{"formula": "Hf3Ru4In", "sg": "R-3m", "xc": "DFT-r2SCAN", "shear modulus [GPa]": 97.5, "Young's modulus [GPa]": 252, "Poisson ratio": 0.29, "density [g/cm³]": 13.1, "hydrostatic bulk modulus [GPa]": 205, "universal anisotropy index": 0.06}
{"formula": "Mg7Al22O40", "sg": "Cm", "xc": "DFT-r2SCAN", "shear modulus [GPa]": 112, "Young's modulus [GPa]": 284, "Poisson ratio": 0.27, "density [g/cm³]": 3.61, "hydrostatic bulk modulus [GPa]": 203, "universal anisotropy index": 0.94}
{"formula": "LiRuIn2", "sg": "Fm-3m", "xc": "DFT-r2SCAN", "shear modulus [GPa]": 45.7, "Young's modulus [GPa]": 120, "Poisson ratio": 0.31, "density [g/cm³]": 8.30, "hydrostatic bulk modulus [GPa]": 107, "universal anisotropy index": 2.3}
{"formula": "BaY2O2", "sg": "I4/mmm", "xc": "r2SCAN+rVV10", "shear modulus [GPa]": 18.8, "Young's modulus [GPa]": 48.0, "Poisson ratio": 0.28, "density [g/cm³]": 4.01, "hydrostatic bulk modulus [GPa]": 35.6, "universal anisotropy index": 3.7}
{"formula": "NbRhGa", "sg": "P63/mmc", "xc": "DFT-r2SCAN", "shear modulus [GPa]": 72.1, "Young's modulus [GPa]": 194, "Poisson ratio": 0.34, "density [g/cm³]": 9.76, "hydrostatic bulk modulus [GPa]": 205, "universal anisotropy index": 0.94}
{"formula": "BaMg2AuZn", "sg": "I4mm", "xc": "DFT-r2SCAN", "shear modulus [GPa]": 14.6, "Young's modulus [GPa]": 39.3, "Poisson ratio": 0.34, "density [g/cm³]": 5.84, "hydrostatic bulk modulus [GPa]": 42.1, "universal anisotropy index": 0.59}
{"formula": "CaFeCoB2", "sg": "I-4m2", "xc": "DFT-r2SCAN", "shear modulus [GPa]": 67.2, "Young's modulus [GPa]": 166, "Poisson ratio": 0.23, "density [g/cm³]": 4.60, "hydrostatic bulk modulus [GPa]": 98.7, "universal anisotropy index": 0.98}
{"formula": "LaYIr2Ga2", "sg": "P-3m1", "xc": "DFT-r2SCAN", "shear modulus [GPa]": 24.3, "Young's modulus [GPa]": 67.9, "Poisson ratio": 0.40, "density [g/cm³]": 9.94, "hydrostatic bulk modulus [GPa]": 101, "universal anisotropy index": 1.1}
{"formula": "C20H22O4", "sg": "C2", "xc": "r2SCAN+rVV10", "shear modulus [GPa]": 4.8, "Young's modulus [GPa]": 12.6, "Poisson ratio": 0.32, "density [g/cm³]": 1.34, "hydrostatic bulk modulus [GPa]": 11.6, "universal anisotropy index": 1.5}
{"formula": "YAuIn", "sg": "P-62m", "xc": "DFT-r2SCAN", "shear modulus [GPa]": 45.0, "Young's modulus [GPa]": 116, "Poisson ratio": 0.29, "density [g/cm³]": 9.74, "hydrostatic bulk modulus [GPa]": 92.7, "universal anisotropy index": 1.1}
{"formula": "URu2Si2", "sg": "I4/mmm", "xc": "DFT-r2SCAN", "shear modulus [GPa]": 92.4, "Young's modulus [GPa]": 234, "Poisson ratio": 0.27, "density [g/cm³]": 9.95, "hydrostatic bulk modulus [GPa]": 168, "universal anisotropy index": 0.36, "expt.": "density 10.1 g/cm³ (body-centred tetragonal), bulk modulus 137 GPa (fct, adiabatic, approximate)"}
{"formula": "TaRhIrPt", "sg": "Pmmm", "xc": "DFT-r2SCAN", "shear modulus [GPa]": 166, "Young's modulus [GPa]": 422, "Poisson ratio": 0.27, "density [g/cm³]": 18.7, "hydrostatic bulk modulus [GPa]": 309, "universal anisotropy index": 0.25}
{"formula": "Hf4PdZn", "sg": "Cmmm", "xc": "DFT-r2SCAN", "shear modulus [GPa]": 57.2, "Young's modulus [GPa]": 150, "Poisson ratio": 0.31, "density [g/cm³]": 12.6, "hydrostatic bulk modulus [GPa]": 130, "universal anisotropy index": 0.62}
{"formula": "Eu3Rh4Al12", "sg": "P63/mmc", "xc": "DFT-r2SCAN", "shear modulus [GPa]": 77.6, "Young's modulus [GPa]": 189, "Poisson ratio": 0.22, "density [g/cm³]": 6.07, "hydrostatic bulk modulus [GPa]": 113, "universal anisotropy index": 0.03}
{"formula": "AgSnGeS4", "sg": "Imma", "xc": "DFT-r2SCAN", "shear modulus [GPa]": 14.5, "Young's modulus [GPa]": 40.5, "Poisson ratio": 0.40, "density [g/cm³]": 4.68, "hydrostatic bulk modulus [GPa]": 66.4, "universal anisotropy index": 2.2}
{"formula": "ZnFeF5·2H2O", "sg": "Imma", "xc": "r2SCAN+U", "shear modulus [GPa]": 31.9, "Young's modulus [GPa]": 81.9, "Poisson ratio": 0.28, "density [g/cm³]": 3.21, "hydrostatic bulk modulus [GPa]": 59.7, "universal anisotropy index": 0.40}
{"formula": "K2CuP2O7", "sg": "Pnma", "xc": "DFT-r2SCAN", "shear modulus [GPa]": 18.7, "Young's modulus [GPa]": 47.9, "Poisson ratio": 0.28, "density [g/cm³]": 2.93, "hydrostatic bulk modulus [GPa]": 30.3, "universal anisotropy index": 2.3}
{"formula": "perovskite YRuO3", "xc": "DFT-r2SCAN", "shear modulus [GPa]": 78.1, "Young's modulus [GPa]": 208, "Poisson ratio": 0.33, "density [g/cm³]": 6.91, "hydrostatic bulk modulus [GPa]": 198, "universal anisotropy index": 0.56}
{"formula": "La4Ag2AuIn", "sg": "R-3m", "xc": "DFT-r2SCAN", "shear modulus [GPa]": 15.2, "Young's modulus [GPa]": 41.8, "Poisson ratio": 0.38, "density [g/cm³]": 7.95, "hydrostatic bulk modulus [GPa]": 57.7, "universal anisotropy index": 0.73}
{"formula": "Fe3Ni5", "sg": "Cmmm", "xc": "DFT-r2SCAN", "shear modulus [GPa]": 92.8, "Young's modulus [GPa]": 241, "Poisson ratio": 0.30, "density [g/cm³]": 8.68, "hydrostatic bulk modulus [GPa]": 202, "universal anisotropy index": 1.1}
{"formula": "Ta2Pt3S8", "sg": "Pbam", "xc": "DFT-r2SCAN", "shear modulus [GPa]": 24.8, "Young's modulus [GPa]": 59.8, "Poisson ratio": 0.21, "density [g/cm³]": 7.44, "hydrostatic bulk modulus [GPa]": 29.1, "universal anisotropy index": 2.3}
{"formula": "SrCaSn2O6", "sg": "Pmc21", "xc": "DFT-r2SCAN", "shear modulus [GPa]": 86.6, "Young's modulus [GPa]": 221, "Poisson ratio": 0.27, "density [g/cm³]": 5.96, "hydrostatic bulk modulus [GPa]": 163, "universal anisotropy index": 0.04}
{"formula": "CoNiSi", "sg": "Pnma", "xc": "DFT-r2SCAN", "shear modulus [GPa]": 94.2, "Young's modulus [GPa]": 246, "Poisson ratio": 0.30, "density [g/cm³]": 7.58, "hydrostatic bulk modulus [GPa]": 208, "universal anisotropy index": 0.18}
{"formula": "CrRhTiO6", "sg": "P42nm", "xc": "r2SCAN+U", "shear modulus [GPa]": 103, "Young's modulus [GPa]": 269, "Poisson ratio": 0.31, "density [g/cm³]": 5.42, "hydrostatic bulk modulus [GPa]": 236, "universal anisotropy index": 2.2}
{"formula": "Y8P3NSe3", "sg": "R-3m", "xc": "DFT-r2SCAN", "shear modulus [GPa]": 54.1, "Young's modulus [GPa]": 133, "Poisson ratio": 0.23, "density [g/cm³]": 4.93, "hydrostatic bulk modulus [GPa]": 82.1, "universal anisotropy index": 0.60}
{"formula": "Sc5Zr5Bi6", "sg": "Amm2", "xc": "DFT-r2SCAN", "shear modulus [GPa]": 38.6, "Young's modulus [GPa]": 101, "Poisson ratio": 0.30, "density [g/cm³]": 8.29, "hydrostatic bulk modulus [GPa]": 84.7, "universal anisotropy index": 0.47}
{"formula": "strontium silicofluoride (SrSiF6)", "sg": "Fm-3m", "xc": "DFT-r2SCAN", "shear modulus [GPa]": 22.1, "Young's modulus [GPa]": 58.8, "Poisson ratio": 0.33, "density [g/cm³]": 2.77, "hydrostatic bulk modulus [GPa]": 58.3, "universal anisotropy index": 9.1}
{"formula": "C2H10MoN2O10S2", "sg": "C2/c", "xc": "r2SCAN+U+rVV10", "shear modulus [GPa]": 16.8, "Young's modulus [GPa]": 42.4, "Poisson ratio": 0.26, "density [g/cm³]": 2.61, "hydrostatic bulk modulus [GPa]": 28.1, "universal anisotropy index": 1.9}
{"formula": "Mg2In2Se5", "sg": "P-3m1", "xc": "r2SCAN+rVV10", "shear modulus [GPa]": 17.6, "Young's modulus [GPa]": 45.6, "Poisson ratio": 0.30, "density [g/cm³]": 4.86, "hydrostatic bulk modulus [GPa]": 36.4, "universal anisotropy index": 1.1}
{"formula": "FeCo4Pt3", "sg": "Immm", "xc": "DFT-r2SCAN", "shear modulus [GPa]": 93.5, "Young's modulus [GPa]": 246, "Poisson ratio": 0.32, "density [g/cm³]": 14.1, "hydrostatic bulk modulus [GPa]": 222, "universal anisotropy index": 0.67}
{"formula": "CrSnO2", "sg": "P63/mmc", "xc": "r2SCAN+U", "shear modulus [GPa]": 66.0, "Young's modulus [GPa]": 173, "Poisson ratio": 0.31, "density [g/cm³]": 6.33, "hydrostatic bulk modulus [GPa]": 149, "universal anisotropy index": 1.6}
{"formula": "RhPt2Al4", "sg": "R-3m", "xc": "DFT-r2SCAN", "shear modulus [GPa]": 95.5, "Young's modulus [GPa]": 243, "Poisson ratio": 0.27, "density [g/cm³]": 9.45, "hydrostatic bulk modulus [GPa]": 178, "universal anisotropy index": 0.00}